Calculations on HfTi5N6 (C2/m) with r²SCAN+DMFT at 600 K with no U on the anions, paramagnetic, from the conductivity under 0.5 eV yield a DMFT plasma frequency from the optical conductivity below 0.5 eV of 6.99 eV. With r²SCAN+DMFT at 600 K with no U on the anions, paramagnetic, from the conductivity under 0.5 eV, we obtain for Sc2TiGeN2 (P63/mmc) (double counting: following, bands: r2scan, kelvin: 600, wavelength: 5000) a DMFT plasma frequency from the optical conductivity below 0.5 eV of 4.65 eV. With r²SCAN+DMFT at 600 K with a fixed double counting, paramagnetic, from the conductivity under 0.5 eV, we obtain for B4CrGd (#55) (double counting: fixed, kelvin: 600, wavelength: 633) a DMFT plasma frequency from the optical conductivity below 0.5 eV of 1.78 eV. With r²SCAN+DMFT at 600 K with a fixed double counting, paramagnetic, from the conductivity under 0.5 eV, we obtain for Mn3Si (I-4) a DMFT plasma frequency from the optical conductivity below 0.5 eV of 3.60 eV. With r²SCAN+DMFT at 600 K with no U on the anions, paramagnetic, from the conductivity under 0.5 eV, we obtain for 2H-BaCoO3 (P63/mmc) a DMFT plasma frequency from the optical conductivity below 0.5 eV of 1.86 eV. With r²SCAN+DMFT at 600 K with a fixed double counting, paramagnetic, from the conductivity under 0.5 eV, we obtain for Co4Y3 (#12) (double counting: fixed, bands: r2scan, kelvin: 600, wavelength: 5000) a DMFT plasma frequency from the optical conductivity below 0.5 eV of 3.41 eV. With r²SCAN+DMFT at 600 K with no U on the anions, paramagnetic, from the conductivity under 0.5 eV, we obtain for N2TiZr (#166) a DMFT plasma frequency from the optical conductivity below 0.5 eV of 7.51 eV. Calculations on FeGeMg (#129) with r²SCAN+DMFT at 600 K with a fixed double counting, paramagnetic, from the conductivity under 0.5 eV yield a DMFT plasma frequency from the optical conductivity below 0.5 eV of 2.96 eV. With r²SCAN+DMFT at 600 K with no U on the anions, paramagnetic, from the conductivity under 0.5 eV, we obtain for N4TaTi4 (#87) a DMFT plasma frequency from the optical conductivity below 0.5 eV of 4.26 eV. With r²SCAN+DMFT at 600 K with no U on the anions, paramagnetic, from the conductivity under 0.5 eV, we obtain for AlN3Ti2V2 (#194) a DMFT plasma frequency from the optical conductivity below 0.5 eV of 3.12 eV. Calculations on CaFe4Sb12 (#204) with r²SCAN+DMFT at 600 K with no U on the anions and a fixed double counting, paramagnetic, from the conductivity under 0.5 eV yield a DMFT plasma frequency from the optical conductivity below 0.5 eV of 2.21 eV. Calculations on Al2Co3Fe (#123) with r²SCAN+DMFT at 600 K with a fixed double counting, paramagnetic, from the conductivity under 0.5 eV yield a DMFT plasma frequency from the optical conductivity below 0.5 eV of 3.38 eV. Calculations on N3O2Ti8 (#12) with r²SCAN+DMFT at 600 K with no U on the anions, paramagnetic, from the conductivity under 0.5 eV yield a DMFT plasma frequency from the optical conductivity below 0.5 eV of 3.93 eV. Calculations on BaMn4Cl12 (Im-3) with r²SCAN+DMFT at 600 K with no U on the anions, paramagnetic, from the conductivity under 0.5 eV yield a DMFT plasma frequency from the optical conductivity below 0.5 eV of 1.43 eV. With r²SCAN+DMFT at 600 K with no U on the anions, paramagnetic, from the conductivity under 0.5 eV, we obtain for InIrO4 (#14) a DMFT plasma frequency from the optical conductivity below 0.5 eV of 2.82 eV. With r²SCAN+DMFT at 600 K with a fixed double counting, paramagnetic, from the conductivity under 0.5 eV, we obtain for Mn2Ni (#139) (double counting: fixed, bands: r2scan, kelvin: 600, wavelength: 5000) a DMFT plasma frequency from the optical conductivity below 0.5 eV of 4.22 eV.